DFT results

With B3LYP-D4/C-PCM, we obtain for the third transition state in the aqueous cleavage of the Ge-N bond of GeF3-NH2 (a cluster model of the oxidised surface of a nitride of Ge) by HF (3 further explicit waters, etchant at 1 mol/L, associative path; at this point: Ge-O forms) a Ge–N distance to the leaving group of 1.939 Å, an unsigned wavenumber of the imaginary mode of 79 1/cm, a length of the partially formed Ge-O bond of 3.233 Å and an angle between the incoming and leaving groups at the reaction center of 69 deg. With B3LYP-D4/C-PCM, we obtain for the sixth transition state in the aqueous cleavage of the Ge-N bond of GeF3-NHGe(OH)3 (a cluster model of the oxidised surface of a nitride of Ge) by HF2⁻ (3 further explicit waters, etchant at 1 mol/L, associative path; at this point: Ge-N breaks and H transfer) a Ge–N distance to the leaving group of 3.491 Å and an unsigned wavenumber of the imaginary mode of 48 1/cm. Calculations on the first intermediate in the aqueous cleavage of the Ge-N bond of GeF3-NHGe(OH)3 (a cluster model of the oxidised surface of a nitride of Ge) by H2O2 (keeping its O-O bond) (3 further explicit waters, etchant at 1 mol/L, associative path; at this point: adduct) with B3LYP-D4/C-PCM yield a Ge–N distance to the leaving group of 1.816 Å, a d(Ge–O) of the new bond of 1.943 Å and a ∠(new bond, bond to LG) of 98 deg.